- prereaction complex for gas-phase formation of RhF4I2 and HF from RhF5I and HI by protonolysis, doublet spin state: ωB97X-D3(BJ) (remark: spin-contaminated) interatomic distance R(Rh-F) for the bond cleaved during the reaction 1.99 Å, MBO(Rh–F) for the bond broken during the reaction 0.40, interatomic distance R(H-I) for the bond cleaved during the reaction 1.62 Å, MBO(H–I) for the bond broken during the reaction 0.96, r(Rh–I) for the bond made in the reaction 3.46 Å, Mayer bond index of the Rh-I bond that the reaction creates 0.00
- a-InGaZnO4 cooled at a rate of 270 × 10¹² K/s, Ga atom (bonded to 4 O; 3.14 Å from the defect) at an O vacancy (charge +2; the missing O was bonded to 1 In, 1 Ga and 1 Zn; nearest metals Zn at 1.9 Å, In at 2.2 Å, Zn at 2.5 Å, Ga at 3.1 Å and Zn at 3.4 Å): LAK on r2SCAN geometries (remark: such values missed their lab check; a learned potential made the glass; includes a lasting rearrangement of the glass) ⁷¹Ga C_Q -21.2 MHz
- wurtzite GaN (space group P63mc), Be on Ga's site next to a vacancy of Ga, net spin 2 μB at charge +2 and 1 μB at charge +1: HISS (remark: the same atoms are lower as another defect; such barriers missed their lab check, and real ones can be far lower) Eb (Marcus), electron capture, q = +2 1.65 eV, classical thermal barrier for hole capture from the 1D configuration-coordinate model, starting charge state +1 0.03 eV, ΔEb for h⁺ capture (Marcus), initial charge state +1 0.03 eV
- diffusion of molybdenum in bulk iridium: r²SCAN (remark: this method missed its lab check) Q = E_f + Em (E_f = 0 if no defect must form) 4.63 eV
- Ta substituting for Si at the (114)[1-10] symmetric tilt grain boundary in C11b WSi2, one solute atom per 0.82 nm²: RPBE (remark: not checked against measurements; the fracture surfaces are metastable) Rice-Wang ΔW_sep per solute, no solute migration to a better surface site after cleavage (< 0 embrittling) 0.32 eV
- F/a-Al2O3 at 7.2 F atoms nm⁻², C atom (bonded to 3 H and Si; C-Si 1.85 Å) of intact adsorbed SiMe2(NMe2)2, surface concentration Γ = 0.90 nm⁻²: r2SCAN+rVV10 (remark: one small patch, and a learned potential made the glass; the surface is metastable, as it has a lower form) bonded C–H distance 1.09 Å, Δz above the uppermost heavy atom of the adsorbate-free surface 1.1 Å
- 4H-silicon carbide, Si_C–Al_Si pair, on the quasi-cubic site of C and the quasi-cubic site of Si, net spin 0 μB at charge +1 and 1 μB at charge 0: r²SCAN (remark: such values missed their lab check) 0 K emission peak width (FWHM) for capture of a CBM electron by the +1 charge state 0.35 eV
- V_N near the Al2SiO5/GaN(0001) interface, 6.1 Å into the GaN from interface 2 (N-face (000-1) GaN against Al2SiO5), site bonded to 4 Ga: HISS (remark: one site in one model; not converged with the cell's size; an unsure charge correction; the same calculation in HSE06 missed its lab check) (+3/+1) charge transition level above the VBM of GaN 1.32 eV
- amorphous HfO2 with 6.7 OH per nm², band of the O-H stretch of weakly hydrogen-bonded OH bonded to two Hf (the lower in wavenumber of 2 such; one mode per cell) at the reacting site before the step O-HfCl3* + H2O → O-HfCl2(OH)* + HCl (earlier: HfCl4 binds at O-H and loses Cl as HCl), 1.2 nm² cell: rev-vdW-DF2 (remark: such values missed their lab check in r2SCAN+rVV10; one small patch, and a learned potential made the glass) harm. freq. 3527 cm^-1
- wurtzite zinc oxide, S_O–Ag_Zn pair, charge 0, spin 1/2, about C3v symmetry, nucleus: Ag with 3 O at 2.19 to 2.21 Å and 1 S at 2.32 Å, part of the defect and with the most spin: PBEsol on HSE06 geometries (remark: transition-metal guests' couplings missed their lab check; the orbital term is left out, and may be large) isotropic ¹⁰⁷Ag hf constant 39.8 MHz, silver-107 anisotropic hyperfine interaction parameter b (with A∥ = a + 2b) -23.6 MHz
- (110) surface of NiF2, reaction Ni* + F* + H2(g) → NiH* + HF(g) at a top Ni atom (originally bonded to 5 F), periodic surface cell, 1.20 nm² in area: rev-vdW-DF2//r2SCAN+rVV10 (remark: not checked against measurements; its electronic state is in doubt) ligand-uptake reaction energy 0.54 eV
- amorphous In-Ga-Zn oxide (In:Ga:Zn = 1:3:6), Ga atom (bonded to 4 O at 1.84 to 1.89 Å), defect-free, quenched sample 7: HSE06 on r2SCAN geometries (remark: such values missed their lab check; a learned potential made the glass) ⁷¹Ga C_Q 17.4 MHz
- SiO2 (space group P41212), α-cristobalite structure, in tension along [001], other stresses relaxed: r²SCAN (remark: past the first instability in r2SCAN) ε_trans (⊥ load, ⊥ [100]) at ε_axial = +45% -6.2 %, ε_trans (⊥ load, ⊥ [100]) at ε_axial = +47.5% -6.5 %, ε_trans (⊥ load, ⊥ [100]) at ε_axial = +50% -6.8 %, ε_trans (⊥ load, ⊥ [100]) at ε_axial = +51.2% -6.9 %
- bilayer of H-WSTe (S-W-Te from the bottom) sliding from AbA BaB to AbA CbC stacking, atomic planes listed from the bottom, A/B/C for anions and a/b/c for cations: LDA (remark: not checked against measurements) fixed lattice constant (a = a_monolayer) 3.300 Å
- parallel-plate capacitor of wurtzite-type Al0.67Sc0.33N(0001) with both W(110) plates grounded, 8 cation planes thick, ordered alloy with zigzag chains of the rarer cation, bcc W strained to fit the film, abrupt single-domain model, with 1 N added for each outermost cation at its top interface, at the bottom electrode: PBEsol with a finer k-mesh on r2SCAN+rVV10 geometries (remark: the same calculation in r2SCAN+rVV10 missed its lab check; an electrode reconstructed; includes any change in the interface's bonding) ΔΦB for electrons (P away from electrode − P toward electrode) -0.25 eV
- loss of the acetylacetonate ligand from Al(acac)(CH3)* giving Al(CH3)* + acac* on Al-terminated NiAl(100), acac: acetylacetonate: rev-vdW-DF2 TS Al···O distance (bond cleavage) 3.38 Å, modulus of the imaginary harmonic frequency of the transition structure on a rigid slab 31 cm^-1, ZPE difference between transition state and initial state 0.00 eV
- (100) surface of Si0.5Ge0.5 in the 2×1 reconstruction with one H at each end of every dimer, etch step (*Ge)(*Si)Ge(OH)2 + H2O(g) → (*Ge)Ge(OH)3 + *SiH (H2O breaking the Ge-Si back bond; once the site has reacted with 1 H2O), at the Ge coordinated before reaction to two O (1.79, 1.80 Å), one Si (2.40 Å) and one Ge (2.44 Å), the 2.40 Å bond breaking, 1.22 nm² cell: transition-state theory on r2SCAN+rVV10 (remark: this method missed its lab check on barriers; one random arrangement of the alloy) log base 10 of the number of barrier crossings per second per open site from the gas at 25 °C and 1 Torr -19.1, log base 10 of the number of barrier crossings per second per open site from the gas at 250 °C and 1 Torr -10.1, log base 10 of the number of barrier crossings per second per open site from the gas at 600 °C and 1 Torr -5.2, log10 of the forward rate constant (s⁻¹) at 25 °C, starting from the adsorbed reactant -16.3, log10 of the forward rate constant (s⁻¹) at 250 °C, starting from the adsorbed reactant -4.1, log10 of the forward rate constant (s⁻¹) at 600 °C, starting from the adsorbed reactant 2.3
- ferroelectric Pca2_1 Hf0.5Zr0.5O2(001) film sandwiched between Mo(110) electrodes under short-circuit conditions, 8 cation planes thick, ordered alloy, bcc Mo strained to fit the film, abrupt single-domain model, polarization counted from cubic fluorite, with Mg in place of all the outermost cations and 1 O removed for each outermost cation at its top interface, at the top electrode: PBEsol on r2SCAN+rVV10 geometries (remark: the same calculation in r2SCAN+rVV10 missed its lab check; includes any change in the interface's bonding) ΔΦB for electrons (P away from electrode − P toward electrode) 0.15 eV
- GaSb (space group F-43m), recoiling Ga atom, bonded to 4 Sb, 144-atom cell at 0 K, kicked about 3° off [100], 53° from pointing at a bonded neighbour, on a line that passes 2.0 Å from the Sb atom 4.7 Å ahead, one trajectory after a recoil of 13.1 eV: r2SCAN molecular dynamics distance of the primary knock-on atom (PKA) from its initial position at 655.84 fs 4.87 Å, distance of the primary knock-on atom (PKA) from its initial position at 978.34 fs 4.36 Å, distance of the primary knock-on atom (PKA) from its initial position at 1465.84 fs 3.39 Å
- Ga7AlAs8 (space group F-43m), Pd_Al, alloy with ordered site occupancies: r²SCAN r_min(Pd–As), charge state q = 0 2.42 Å, Pd displacement from the ideal lattice site, charge state 0 0.03 Å, r_min(Pd–As), charge state q = -1 2.44 Å, Pd displacement from the ideal lattice site, charge state -1 0.05 Å, r_min(Pd–As), charge state q = -2 2.42 Å, Pd displacement from the ideal lattice site, charge state -2 0.06 Å
- single Si vacancy in the near-interface region of Si4O5N2 on (001)-oriented Si, in the silicon, 3.4 Å away from interface 1: HSE06 (remark: one site in one model; one charge is only metastable; the defect moves or rebonds away from this site; a nearby site is lower; a lower state of another sort isn't counted; this method missed its lab check) E(-2/-3) − EV, with EV of Si 1.37 eV
- amorphous Ga-Zn-O with Ga:Zn = 5:1, Zn atom (neighbours O at 1.93, 1.99, 2.00, 2.18 and 2.33 Å; nearest metal Ga at 2.97 Å; 5.13 Å from the defect) at an O vacancy (charge +1; the missing O was bonded to 3 Ga; nearest metals Ga at 1.9 Å, Ga at 2.1 Å, Ga at 2.9 Å, Ga at 3.0 Å and Zn at 3.5 Å): HSE06 on r2SCAN geometries (remark: not checked against measurements; a learned potential made the glass; the isotropic part lacks core polarization; this form is never the stable one in HSE06) isotropic HFCC of ⁶⁷Zn 11.9 MHz, principal ⁶⁷Zn hyperfine coupling constant of smallest magnitude 11.3 MHz, ⁶⁷Zn hyperfine principal value (intermediate in magnitude) 11.4 MHz, ⁶⁷Zn hyperfine coupling Azz (largest-magnitude principal value) 13.1 MHz
- clean Ru(0001), band of the Ti-Cl stretch of Cl bonded to Ti (one mode per cell) at the reacting site before the step TiCl3* → TiCl2* + Cl* (earlier: TiCl4 dissociates at its bond to Cl), computational cell 1.0 nm² in area: r2SCAN+rVV10 (remark: such values missed their lab check in r2SCAN+rVV10) harm. freq. 445 cm^-1
- the reaction CH3CH(CH3)NH2* → CH3CH(CH3)NH* + H* on Al/Cu-terminated η2-CuAl(001) (axes b < c < a): optB88-vdW//rev-vdW-DF2 (remark: not checked against measurements) ΔE of reaction with adsorbates at infinite separation -0.38 eV
- dissociation of adsorbed CH2N(CH2)CH2 into adsorbed CH2N(CH)CH2 and H on Pt(111): rev-vdW-DF2 TS C···H distance (bond cleavage) 1.60 Å, modulus of the imaginary harmonic frequency of the transition structure on a rigid slab 880 cm^-1, Bader charge on the adsorbate in the transition state (net) 0.14 e, ZPE difference between transition state and initial state -0.17 eV
- As vacancy near the Al2O3/GaAs(001) interface with As termination, 3.6 Å into the GaAs from interface 1, the upper As-terminated (001) face of GaAs against Al2O3, at a site bonded to 4 Ga: HSE06 (remark: one site in one model) integrated spin density in charge state +3 0.00 Bohr magnetons, R_min(Ga-Ga) across the vacancy (charge +3) 4.79 Å
- amorphous In-Ga-Zn oxide (In:Ga:Zn = 1:4:1), Ga atom (bonded to 4 O; 2.33 Å from the defect) at interstitial H (charge -1; as a hydroxyl; nearest metals Ga at 2.3 Å, Zn at 2.6 Å, Ga at 2.6 Å, In at 2.8 Å and Zn at 2.9 Å): r²SCAN (remark: not checked against measurements; a learned potential made the glass; metals trap two of the electrons, and in HSE06 such forms are almost never as stable as charge +1; includes a lasting rearrangement of the glass; without the cell's charged background, about 0.2 eV higher per unit of positive charge; with the core hole its sign may differ) initial-state Ga 1s binding energy relative to the average for gallium in the defect-free film 0.53 eV, initial-state chemical shift of the Ga 1s XPS binding energy from the same atom's defect-free value 0.21 eV
- m-phase ZrO2 (P21/c) containing yttrium at 6.25% and vanadium at 6.25% of all cations, stress-free, Zr28Y2V2O64 SQS supercell, one configuration: HSE06 (remark: not checked against measurements) shortest pseudocubic lattice parameter 5.143 Å, intermediate pseudocubic lattice parameter 5.173 Å, longest pseudocubic lattice constant 5.371 Å
- Zn_Al at the Σ5 (310)[001] STGB of CsCl-type RhAl, solute coverage of one atom per 0.84 nm²: r²SCAN (remark: not checked against measurements) ΔW_sep per solute atom (Rice-Wang), solute at the most stable site of either fracture surface, negative for embrittlement -0.03 eV, change in ideal work of separation per area, solute in its most stable free-surface site on either side -0.01 J/m², E_seg^FS (substitutional in bulk RhAl → lowest-energy site on either fracture surface, negative = bound) -0.14 eV
- β-Si3N4(0001) slab with 6.0 NH2 and 6.0 NH surface sites per nm², reaction N-Zr(C5H5)(NH2)(NMe2)* + NH3 → N-Zr(C5H5)(NH2)2* + HNMe2 (co-reactant's ligand exchange; following N-H* + ZrCp(NMe2)3 → N-Zr(C5H5)(NMe2)2* + HNMe2 and then N-Zr(C5H5)(NMe2)2* + NH3 → N-Zr(C5H5)(NH2)(NMe2)* + HNMe2; the grafted Zr is bonded to one NH of the surface), simulation box cross-sectional area: 1.50 nm2: transition-state theory on r2SCAN+rVV10 (remark: this method missed its lab check on barriers) decadic logarithm of the rate of passage over the barrier (s⁻¹ per empty site) starting from gas at 1 Torr and 100 °C -3.7, decadic logarithm of the rate of passage over the barrier (s⁻¹ per empty site) starting from gas at 1 Torr and 200 °C -2.4, decadic logarithm of the rate of passage over the barrier (s⁻¹ per empty site) starting from gas at 1 Torr and 300 °C -1.5, decadic logarithm of the rate of passage over the barrier (s⁻¹ per empty site) starting from gas at 1 Torr and 400 °C -0.8, log_10 k(100 °C) for barrier crossing by the adsorbed reactant (k in s⁻¹) 1.6, log_10 k(200 °C) for barrier crossing by the adsorbed reactant (k in s⁻¹) 3.9
- the gas-phase ligand exchange SiH(CH3)2(N(CH3)2) + SiH4 → SiH2(CH3)(N(CH3)2) + SiH3CH3: transition-state theory with Eckart tunneling on CCSD(T)//ωB97X-D3(BJ) (remark: not checked against measurements) log10 of the high-pressure-limit rate constant (cm³ molecule⁻¹ s⁻¹) at 100 °C -52.2, log10 of the high-pressure-limit rate constant (cm³ molecule⁻¹ s⁻¹) at 200 °C -44.3, log10 of the high-pressure-limit rate constant (cm³ molecule⁻¹ s⁻¹) at 300 °C -39.0, log10 of the high-pressure-limit rate constant (cm³ molecule⁻¹ s⁻¹) at 400 °C -35.4
- CaAg2 (space group Imma): PBEsol (remark: not checked against measurements) areal ballistic conductance for transport normal to the (001) plane 0.481 ×10¹⁵ S/m², areal ballistic conductance for transport normal to the (100) plane 0.559 ×10¹⁵ S/m², areal ballistic conductance for transport normal to the (010) plane 0.423 ×10¹⁵ S/m², areal ballistic conductance for transport normal to the (110) plane 0.553 ×10¹⁵ S/m², areal ballistic conductance for transport normal to the (101) plane 0.550 ×10¹⁵ S/m², areal ballistic conductance for transport normal to the (011) plane 0.450 ×10¹⁵ S/m²